Ta₅VMo₄(110) slab (P4/mmm, #123), 6.8 Å film
functional: DFT-r2SCAN
surface energy: 2.89 J/m²

Cd₄SnSe₅(001) slab (I4/mmm, #139), 14.2 Å film
functional: DFT-PBEsol
surface energy: 0.35 J/m²

HfPtPd₂(001) slab (Cmcm, #63), 9.2 Å film
functional: PET-MAD-S 1.6 (machine-learned potential)
surface energy: 1.84 J/m²

Co₄Ni₃(110) slab (Immm, #71), 6.0 Å film
functional: PET-OMat-S (machine-learned potential)
surface energy: 2.08 J/m²

NiPt (I41/amd), (001) surface, 7.6 Å film
functional: DFT-r2SCAN
remark: doubtful
surface energy: 2.24 J/m²

Ni₂Ag₂In₅Bi(112̄0) slab (P3m1, #156), 6.8 Å film
functional: r2SCAN+rVV10
remark: doubtful: it includes the strain energy of another functional's geometry
surface energy: 0.76 J/m²

Cs₂CuAuI₆(100) slab (I4/mmm, #139), 16.1 Å film
functional: vdW-DF2
remark: doubtful: it includes the strain energy of another functional's geometry
surface energy: 0.15 J/m²

Al₅PAsSb₃(010) slab (Imm2, #44), 4.2 Å film
functional: SOGGA
remark: doubtful: it includes the strain energy of another functional's geometry
surface energy: 0.61 J/m²

Y2CrMoCSi2 (Cm), (010) surface, 3.7 Å film
functional: r2SCAN+rVV10
remark: doubtful: it includes the strain energy of another functional's geometry
surface energy: 2.20 J/m²

HfWN(112̄0) slab (P3m1, #156), 6.2 Å film
functional: DFT-r2SCAN
surface energy: 2.46 J/m²

YTaAl(100) slab (P4/nmm, #129), 4.1 Å film
functional: optB86b-vdW
remark: doubtful: it includes the strain energy of another functional's geometry
surface energy: 1.72 J/m²

Y₃PdZn₂(110) slab (P4/mmm, #123), 9.9 Å film
functional: DFT-PBEsol
surface energy: 1.20 J/m²